Calculations on the reaction [C4H12NSi]* + Mo(PhEt)2 → [C4H12NSi]Mo(PhEt)* + PhEt (Mo(PhEt)2 = bis(ethylbenzene)molybdenum) at a full inhibitor layer of bis(dimethylamino)dimethylsilane (bound by SiMe2(NMe2)2 + H* → SiC4H12N* + C2H7N; 2.1 per nm²), less one molecule per cell, on amorphous SiO2 with 4.1 OH/nm² (lateral cell area: 1.45 nm²) with r2SCAN+rVV10 (remark: not checked against measurements; one patch of a glass that a learned potential made; the reference layer relaxed to a lower form; the slab has a lower form) yield an adsorbed-product state energy with respect to the isolated reactants of 1.12 eV and a reaction energy to the fully separated products, referenced to the separated reactants of 1.64 eV.

Calculations on a surface Si atom (bonded to 3 Co and 3 Si, and to 2 C of the adsorbate; 0.2 Å below the adsorbate-free surface's top heavy atom; one of 3 alike) beside intact adsorbed benzene on CoSi2(111) without adsorbates, its outer trilayer consisting of one Co plane between two Si planes (0.91 nm⁻² coverage) with PBEsol ΔSCF on r2SCAN+rVV10 geometries (remark: its lab check passed, but had no case like this) yield a Si 2p3/2 BE (vs. E_F, one-point calibration to experiment) of 99.68 eV and a Si 2p3/2 CLS relative to the substrate component of 0.11 eV.

With optB88-vdW//r2SCAN+rVV10, we obtain for the reaction [C2H3O2]* + Ru(EtCp)2 → EtCp* + [C2H3O2]Ru(EtCp)* (Ru(EtCp)2 = bis(ethylcyclopentadienyl)ruthenium) at a full inhibitor layer of acetic acid (bound by AcOH → C2H3O2* + ½ H2; 7.6 per nm²) on bare Ru(0001) slab (lateral cell area: 1.57 nm²) (remark: not checked against measurements; from a constrained structure, not a true saddle; its electronic state is in doubt) a transition-state energy relative to the separated reactants of 7.49 eV and an activation energy E_a referenced to the adsorbed state of 8.12 eV.

With r2SCAN+rVV10, we obtain for charge-compensated Y/Ti co-doped polar orthorhombic Hf0.5Zr0.5O2 (Pca2_1) with Y on 6.25% and Ti on 3.12% of cation sites and vacancies on 1.56% of O sites (σ = 0, Zr15Hf14Y2TiO63 SQS (one configuration), monodomain, direction 1 = longest axis, direction 3 = +P defined from the fluorite structure) an electronic (clamped-ion) part of the piezoelectric coefficient e33 of 0.59 C m⁻², an e33^int of -1.84 C m⁻² and an elastic constant C33 without internal-strain relaxation of 433 GPa.

With transition-state theory on r2SCAN+rVV10, we obtain for the reaction La-O + NH3 → La-NH2 + H-O of one molecule with one La-O bond in a-LaAlO3 (at one 2.37 Å bond picked for a low product, with the attacked La bonded to 6 O, and the leaving O to 4 La at angles of 96°, 115° and 138° to the bond) (remark: not checked against measurements; a learned potential made the glass; other bonds change too; includes the molecule's move from another atom, where it may react more easily; the attacked bond doesn't fully break; no tunnelling or back reaction) a log10 prefactor (s⁻¹, incl. ZPE term, 25 °C) of 15.2, a log10 prefactor (s⁻¹, incl. ZPE term, 400 °C) of 14.0 and a log10 prefactor (s⁻¹, incl. ZPE term, 900 °C) of 13.7.

Calculations on gaseous LaCl3(PH3) (name: trichloro(phosphine)lanthanum) with binary-encounter-Bethe (BEB) theory on Hartree-Fock orbitals with an ωB97M-V threshold (remark: not checked against measurements; Hartree-Fock's electronic state may differ from DFT's) yield a 100 eV total electron ionisation (EI) cross-section of 18.2 Å², a 200 eV total electron ionisation (EI) cross-section of 13.9 Å², a 500 eV total electron ionisation (EI) cross-section of 7.88 Å² and a 1000 eV total electron ionisation (EI) cross-section of 4.71 Å².

With scalar-relativistic CCSD(T), we obtain for a single gas-phase pair of neutral Be and Ti atoms (spin treatment: unrestricted, state: lowest found) (remark: unlike r2SCAN's) a number of unpaired electrons (n_α − n_β) at r = 0.2 Å of 0.00, a number of unpaired electrons (n_α − n_β) at r = 0.25 Å of 0.00, a number of unpaired electrons (n_α − n_β) at r = 1.5 Å of 0.00 and a number of unpaired electrons (n_α − n_β) at r = 1.6 Å of 0.00.

With scalar-relativistic r2SCAN, we obtain for a single gas-phase pair of neutral C and Mg atoms (best candidate found for the electronic ground state) an E_HOMO at R = 0.7 Å of -5.16 eV, an E_HOMO at R = 0.8 Å of -4.74 eV, an E_HOMO at R = 0.9 Å of -4.79 eV, an E_HOMO at R = 1 Å of -4.68 eV, an E_HOMO at R = 1.1 Å of -5.03 eV and an E_HOMO at R = 1.2 Å of -5.17 eV.

Calculations on neodymium-doped ZrO2 in the polar Pca2_1 phase, Nd on 6.25% of cation sites with compensating V_O on 1.56% of O sites (stress-free, Zr30Nd2O63 SQS supercell, one configuration) with r2SCAN (remark: not checked against measurements) yield an a of 5.311 Å, a unit-cell edge b of 5.096 Å and a cell length c of 5.136 Å.

Calculations on an O vacancy near the interface of monoclinic HfO2 with its (001) face on amorphous SiO2 (6.2 Å into the amorphous SiO2 from interface 2, at a site bonded to 2 Si, Fermi level at the VBM of monoclinic HfO2, against O2 molecules) with r2SCAN (remark: one site in one model; not checked against measurements) yield an E_form(q = 0) of 5.70 eV.

With ωB97M-V//ωB97X-D3(BJ), we obtain for gaseous CF3COMe (name: 1,1,1-trifluoroacetone) a vertical IE of 10.84 eV, an IP_ad of 10.44 eV and an adiabatic electron affinity E_ea of 0.17 eV.

With ωB97M-V//ωB97X-D3(BJ), we obtain for gaseous PH2Cl (name: chlorophosphine) an energy change of the cation on relaxation from the neutral geometry of -0.56 eV.

Calculations on gaseous Al(NEt2)3 (name: tris(diethylamido)aluminium) with ωB97X-D3(BJ) yield an aluminum–nitrogen distance (centre to ligand) of 1.784 Å, a narrowest N–Al–N angle of 116 deg and a largest nitrogen–aluminum–nitrogen bond angle of 126 deg.

Calculations on V8N (P42/mnm) (crystal structure from r2SCAN) with HSE06 yield a ballistic conductance per unit area across the (001) plane of 1.02 ×10¹⁵ S/m², a ballistic conductance per unit area across the (100) plane of 0.594 ×10¹⁵ S/m², a ballistic conductance per unit area across the (110) plane of 0.612 ×10¹⁵ S/m², a ballistic conductance per unit area across the (101) plane of 0.985 ×10¹⁵ S/m² and a ballistic conductance per unit area across the (111) plane of 0.957 ×10¹⁵ S/m².

Calculations on a Si vacancy near the interface of Si3N4 on Si(001) (3.8 Å into the Si from interface 2, at a site bonded to 4 Si) with TASK (remark: one site in one model; includes a wider rearrangement of the stack; the same calculation in HSE06 missed its lab check) yield an effective Hubbard correlation energy U of the defect at charge -1 of 0.68 eV.

Calculations on a C interstitial defect in zinc-blende gallium(III) arsenide (F-43m) (charge +1, spin 1/2, about C2v symmetry, nucleus: C with 1 Ga at 1.90 Å and 2 As at 1.92 Å, part of the defect and with the most spin) with DD-PBE0 on HSE06 geometries yield an isotropic ¹³C hyperfine coupling constant of 81.1 MHz, a b(¹³C) (where A∥ = a + 2b) of 56.8 MHz and a site spin magnetisation (Voronoi-cell integration) of 0.632 electrons.

With PBEsol, we obtain for Sb-substituted Pbca HfO2 (antipolar orthorhombic), Sb/(all cations) = 18.8%, compensating O vacancy site fraction = 4.69% (stress-free, Hf26Sb6O61 SQS supercell, one configuration) (remark: not checked against measurements; a more distorted form of the stress-free antipolar phase is lower) a theoretical VBM–CBM gap (counting any defect levels) of 2.08 eV.

With HSE06 on r2SCAN geometries, we obtain for an O atom (bonded to 3 Ga; 3.00 Å from the defect) at an O vacancy holding one H (charge +1; as H on metal; the missing O was bonded to 3 Ga; nearest metals Ga at 1.8 Å, Ga at 2.3 Å, Ga at 2.8 Å, Ga at 3.0 Å and Ga at 3.1 Å) in non-crystalline In–Ga–Zn oxide with [In]:[Ga]:[Zn] = 1:4:1 (remark: such values missed their lab check; a learned potential made the glass) a NQCC C_Q for ¹⁷O of 5.80 MHz.

Calculations on a C atom (in C5O5W; bonded to O and W; one of 2 alike) of the adsorbed product of the step W(CO)5* → W(CO)4* + CO* (earlier: W(CO)6 dissociates at its bond to CO) on Rh(111) (clean surface) (1.01 nm⁻² coverage) with r2SCAN ΔSCF on r2SCAN+rVV10 geometries (remark: its lab check passed, but had no case like this; the product may have lower forms) yield a C 1s BE (vs. E_F, one-point calibration to experiment) of 285.53 eV.

Calculations on an O atom (bonded to 4 In at 2.12 to 2.28 Å) in In-Ga-O in the amorphous phase (In:Ga at. ratio 2:1) (quenched structure 1, no defects) with HSE06 on r2SCAN geometries (remark: such values missed their lab check; a learned potential made the glass) yield a NQCC C_Q for ¹⁷O of 1.70 MHz.

Calculations on an O atom (bonded to 3 In at 2.08 to 2.20 Å) (the lower in coupling of 2 such) in amorphous In2O3 (quenched structure 1, no defects) with LAK on r2SCAN geometries (remark: such values missed their lab check; a learned potential made the glass) yield a NQCC C_Q for ¹⁷O of 2.50 MHz.

Calculations on Ru substituting for one Ta atom at a depth of 3.3 Å in Si-terminated TaSi2(10-12) with rev-vdW-DF2 (remark: this method missed its lab check on pure metals) yield a reaction energy ΔE for host + Ru(s) → Ru-substituted host + Ta(s) of 0.46 eV and a segregation energy relative to the equivalent site 4.2 Å below the surface (negative if this site is favored) of -0.27 eV.

With HSE06-D3(BJ)//r2SCAN+rVV10, we obtain for the ligand transfer Cl* + Zn(C2H5)2 → C2H5* + ZnCl(C2H5), which hands C2H5 to a top Ni atom (originally bonded to 5 Cl) on NiCl2(10-14) (1.44 nm² cell) (remark: not checked against measurements; its electronic state is in doubt) an energy of the separated products relative to the separated reactants of 1.36 eV, a reaction energy before product desorption, relative to the separated reactants of 0.44 eV and a desorption energy of the product molecule of 0.91 eV.

Calculations on a Si vacancy in β-silicon nitride (charge -3, spin 1/2, about Cs symmetry, nucleus: Si with 4 N at 1.66 to 1.76 Å, 3.7 Å from the atom with the most spin, mean of 2 alike) with HSE06 (remark: the isotropic part lacks core polarization) yield a ²⁹Si isotropic hyperfine coupling constant of 2.15 MHz and an anisotropic ²⁹Si hyperfine constant b (A∥ = a + 2b) of -1.17 MHz.

With r2SCAN on r2SCAN+rVV10 geometries, we obtain for the reaction Si-O + NH3 → Si-NH2 + H-O of one molecule with one Si-O bond in amorphous Si40O70 cell representing SiOₓ at x = 1.75 (for the bond with the lowest-energy transition state found) (remark: barely checked against measurements; the glass is a bond-switching model; probably about 0.2 eV too low, to judge by coupled cluster on molecules) a reaction barrier measured from the molecule's most stable state beside the bond of 1.01 eV.

Calculations on a W substitutional on Al in AlIn3As4 (P-43m) (chemically ordered alloy) with HSE06 (remark: a further charge may be stable) yield a highest stable charge q of 1 e and a lowest stable charge state q of 0.00 e.

With harmonic transition-state theory on RPBE//rev-vdW-DF2, we obtain for TiF2* dissociation to TiF* + F* on the TiN(100) surface exposing both N and Ti a log10(k_f/s⁻¹) at 200 °C of -0.5, a log10(k_f/s⁻¹) at 300 °C of 1.9, a log10(k_f/s⁻¹) at 400 °C of 3.7 and a log10 of the backward rate constant in site⁻¹ s⁻¹ at 300 °C and unit coverages of 11.9.

With r2SCAN, we obtain for Si at the Σ11 (113)[1-10] symmetric tilt grain boundary in bcc Mo (substituting on the most open Mo site, one solute atom per 0.99 nm²) (remark: this method missed its lab check) an E_seg vs. substitutional solute in bulk Mo (E_seg < 0: segregation favored) of 0.46 eV.

Calculations on a surface O atom (bonded to H and Hf, and to Zr of the adsorbate; level with the adsorbate-free surface's top heavy atom) beside intact adsorbed Zr(NMe2)4 on HfO2(-111) (monoclinic, hydroxylated, 2.3 terminal OH nm⁻² + 2.3 bridging OH nm⁻²) (0.76 nm⁻² coverage) with r2SCAN on r2SCAN+rVV10 geometries (remark: at best metastable, as a reacted form is lower) yield a ground-state Bader charge of O of -1.30 e and a QTAIM charge of O in the presence of the core hole, including the hole's charge of -0.82 e.

With r2SCAN, we obtain for a Cl interstitial defect in LaAl2 (Fd-3m) (remark: not checked against measurements) a ΔE_f relative to the most stable Cl site (Al-rich limit set by E_f = 0 for a native defect) of 2.87 eV, a ΔE_f relative to the most stable Cl site (La-rich limit set by E_f = 0 for a native defect) of 1.90 eV and a formation energy above that of the most favorable Cl site, for chemical potentials at the middle of their allowed range of 1.55 eV.

With HSE06-D3(BJ)//r2SCAN+rVV10, we obtain for the reaction MoOCl4 → MoOCl3* + Cl* on amorphous Al2O3 with 7.2 OH per nm² (1.11 nm² cell) (remark: r2SCAN+rVV10 missed its lab check on barriers; includes a surface proton's move; one patch of a glass that a learned potential made; the saddle may be that of another motion; the slab has a lower form) an activation energy E_a referenced to the adsorbed state of 1.36 eV.

With r2SCAN, we obtain for I at a vacancy trap on the Al sublattice of scandium trialuminide (Al3Sc) (Pm-3m) (remark: not checked against measurements; the small cell strains the interstitial, raising its energy) a base-10 logarithm of the number of vacancies per host atom needed to bind half of the iodine atoms at 100 °C of -53.8, a base-10 logarithm of the number of vacancies per host atom needed to bind half of the iodine atoms at 400 °C of -29.8 and a base-10 logarithm of the number of vacancies per host atom needed to bind half of the iodine atoms at 800 °C of -18.7.